Computed values

With hybrid DFT (HSE06), we obtain for Sn₂Ge₃C(100) surface (Imm2) (film thickness 9.7 Å) a computed electronic band gap of 0.39 eV.

With DFT (PBEsol), we obtain for LaCoGe₂(001) surface (Cmcm) (film thickness 12.6 Å) a computed electronic band gap of 0.00 eV.

In the lab, bulk TiO2 (anatase, I41/amd) shows a band gap of 3.2 eV (bulk). With DFT (PBEsol), we obtain for titania(001) surface (Pnma) (film thickness 18.1 Å) a computed electronic band gap of 2.68 eV.

Calculations on the (001) surface of NbPtAu (Cmcm) (4.6 Å film) with MS1 yield a computed electronic band gap of 0.00 eV.

With DFT (LDA), we obtain for the (110) surface of Zr4CrZn3 (P4/mmm) (6.9 Å film) a computed electronic band gap of 0.00 eV.

Calculations on La₃Pd₂NiSn₃(101̄0) surface (P6̄2m) (film thickness 19.7 Å) with hybrid DFT (HSE06) yield a computed electronic band gap of 0.00 eV.

Calculations on ordered TiW₀.₅Mo₀.₅C₂ (C2/m) with DFT (PBEsol) yield a computed electronic band gap of 0.00 eV.

Calculations on VMo₄GeSi₂(101) surface (I4/mcm) (film thickness 6.5 Å) with BLYP yield a computed electronic band gap of 0.00 eV.